Simulation summary

otherwise hydrogen-covered 4H-SiC(000-1), reaction C2H2(g) → C2H2* (addition to dangling bonds; one C atom bonds to each site) at two neighbouring top atoms (bare C and bare C), in-plane supercell area 0.98 nm²
functional: RPBE//r2SCAN+rVV10
remark: r2SCAN+rVV10 missed its lab check on barriers; a spin crossing wasn't calculated; its electronic state is in doubt
activation barrier relative to the adsorbed state: 0.35 eV
apparent activation energy (TS relative to the separated reactants): 0.36 eV
energy barrier of the reverse step: 4.21 eV

clean TiO2(110) (rutile), ligand transfer O* + SOCl2 → O-SOCl* + Cl*, which hands Cl to a top Ti atom (originally bonded to 5 O), 1.15 nm² slab cell
functional: rev-vdW-DF2//r2SCAN+rVV10
remark: not checked against measurements; sensitive to the slab's thickness
activation barrier relative to the adsorbed state: 0.20 eV
energy of the transition state relative to the isolated reactants: -0.64 eV
E_b,rev: 1.08 eV
overall barrier height, max(E_j − E_i) for state j after state i: 0.20 eV